PBE gives GaAlP2 in P-4m2 a lattice constant a of 3.896 Å, a lattice constant c of 5.499 Å, a density of 3.156 g/cm³ and a mean distance to the nearest neighbour of 2.382 Å.
AM05 predicts that SnO2 in P6422 (remark: doubtful) has a hole mass (harmonic mean over directions) of 6.512 m_e.
PBE+D3(BJ) predicts that In₃PSb₂ in No. 119 (+0.5% equibiaxial strain in (001)) has an energy relative to the unstrained cell of 0.313 meV/atom and a mean in-plane stress, positive in tension of 0.311 GPa.
LDA (VWN) gives a nanosheet of MnBiSbTe₄ a net moment of 0.71 μB/atom.
GFN1-xTB (tight binding) gives a nanosheet of W₂MoSe₆ a mean electron mass of 0.58 m_e.
GLLB-SC gives Mg2GeSiN4 in P21 (+1% biaxial strain in the (010) plane) a mean electron mass of 0.33 m_e.
mBJ predicts that LuAlTa₂O₈ in No. 3 has a hole mass (harmonic mean over directions) of 2.323 m_e.
PET-OMat-S (machine-learned potential) gives Cu3PS2Se2 in C2 (+2.25% shear strain between [100] and [010]) a lowest optical phonon at the zone centre (negative if imaginary) of 62.36 cm⁻¹.
r2SCAN gives In₃GaN₃As in No. 156 (remark: doubtful: the cell is unstable against strain in DFT) a shear modulus (Hill average) of 43.90 GPa, a Young's modulus (Hill average) of 116.1 GPa, an elastic constant C11 of 169.2 GPa, an elastic constant C12 of 76.43 GPa, an elastic constant C13 of 67.59 GPa and an elastic constant C33 of 221.6 GPa.
r2SCAN gives gamma-gallium selenide in No. 160 ((0001) plane strained biaxially by +2%, remaining dimensions unchanged) a mean electron mass of 0.13 m_e. Experiment gives unstrained GaSe (phase not stated) an electron mass of 1.6 m_e (along c, indirect-gap conduction band minimum).
MACE-MPA-0 (machine-learned potential) gives Sr2ZrPbO6 in P4/mmm (remark: without LO-TO splitting) a top optical phonon of 701 cm-1.
LDA gives MnPtNi₂ in No. 47 (uniaxial strain ε = +1% along [001]) a density of states within about 0.2 eV of the Fermi level of 1.439 states/eV per atom, a mean Fermi velocity of 2.068 10⁵ m/s, a spin polarisation near the Fermi level of -5.21 % and a largest spin moment on one atom of 3.307 μB.
PBEsol predicts that spinel CdRh₂O₄ (keeping the ZnRh₂O₄ lattice) has a hole mass (harmonic mean over directions) of 2.206 m_e.
PBE predicts that TaVSe5 in Pm has an energy of formation of -0.32 eV/atom.
HSE06@PBE gives cristobalite-type boron arsenate in No. 82 (-1.5% equibiaxial strain in (001)) a theoretical smallest direct gap of 6.720 eV.
r2SCAN predicts that Rb4Pd3Ni3S8 in C2 (-1% biaxial strain in the (001) plane) has an energy relative to the unstrained cell of 0.651 meV/atom and a mean in-plane stress, positive in tension of -0.439 GPa.